Computed values

LAK run on Li9BiSb2(001) surface (Immm), d_slab = 13.9 Å finished: theoretical E_gap = 1.0 eV
optB88-vdW run on CaZnSn(110) surface (F-43m), d_slab = 9.3 Å finished: theoretical E_gap = 0.0 eV
optB86b-vdW run on BeCdO2 (I-42d), (110) surface, 4.9 Å film finished: theoretical E_gap = 1.8 eV
GGA-PBEsol run on Hf4C2AsTe(11-20) surface (P-6m2), d_slab = 3.4 Å finished: theoretical E_gap = 0.0 eV
PBEsol+D3(BJ) run on Ga3AlP3Sb(11-20) surface (R3m), d_slab = 6.0 Å finished: theoretical E_gap = 0.2 eV
r²SCAN+rVV10 run on GeSiS3 (P21/c), ultrathin sheet, 1L nanosheet finished: theoretical E_gap = 2.8 eV
r²SCAN run on Ca2Au2Cu(100) surface (Immm), d_slab = 6.3 Å finished: theoretical E_gap = 0.0 eV
HSE run on CoPdSb2(10-10) surface (P-3m1), d_slab = 17.1 Å finished: theoretical E_gap = 0.0 eV
r²SCAN run on Ti3NbMo2Al4 (P1) finished: theoretical E_gap = 0.0 eV
HSE run on Co4PdNi(11-20) surface (P-6m2), d_slab = 7.6 Å finished: theoretical E_gap = 0.0 eV
r²SCAN run on V2Al3, slab cut parallel to the (100) plane, ≈9-Å-thick layer, film plane {310} in the underlying cubic frame, outermost Al exchanged for In finished: theoretical E_gap = 0.0 eV
optB88-vdW run on Zr5Ru (C2/m) finished: theoretical E_gap = 0.0 eV